rev-vdW-DF2 gives the reaction cyclo[CH2CH2CH2CH2CH2CH]* → cyclo[CH2CH2CH2CH2CHCH]* + H* on Ru/Si-terminated CsCl-type RuSi(110) (remark: this method missed its lab check) an ETS − EIS, with the adsorbed reactant as initial state of 0.87 eV.
HSE06-D3(BJ)//r²SCAN+rVV10 predicts that the reaction triazole → C2H2N3* + H* (by N-H scission, opening one of the surface's Si-N bonds; triazole = 1,2,4-triazole) on amorphous Si3N4 with 4.3 NH2 and 4.3 NH per 100 Å² of surface (1.16 nm² cell) (remark: not checked against measurements; its edge-sharing tetrahedra may be unusually reactive; one patch of a glass that a learned potential made; the slab has a lower form) has a reaction energy before product desorption, relative to the separated reactants of -0.92 eV.
B2GP-PLYP-D3(BJ)//ωB97X-D3(BJ) predicts that the gas-phase dissociation Co(NMe2) → Co + NMe2 (remark: not checked against measurements; a ground state's spin is unsure) has a BDE(0 K) of 1.84 eV.
r2SCAN meta-GGA predicts that a Hf atom occupying a Si lattice site next to an O interstitial (Hf_Si–O_i) in low quartz (silicon(IV) oxide) (charge -2) (remark: such values missed their lab check) has an initial-state chemical shift of the oxygen 1s binding energy for one atom 2.9 Å from the centre of the defect, referenced to the perfect lattice of -2.65 eV, an initial-state O 1s ΔBE referenced to the defect-free host (1 atom, distance to defect center 3.1 Å, algebraic minimum over 2 nonequivalent sites at that distance) of -3.07 eV, an initial-state O 1s core-level binding energy shift relative to the pristine crystal for an atom 3.1 Å from the defect center (higher value of 2 inequivalent site types at that distance) of -2.17 eV, an initial-state chemical shift of the oxygen 1s binding energy for one atom 3.2 Å from the centre of the defect, referenced to the perfect lattice of -2.65 eV, an initial-state chemical shift of the oxygen 1s binding energy for one atom 3.8 Å from the centre of the defect, referenced to the perfect lattice of -1.91 eV and an initial-state chemical shift of the oxygen 1s binding energy for one atom 4.4 Å from the centre of the defect, referenced to the perfect lattice of -2.85 eV.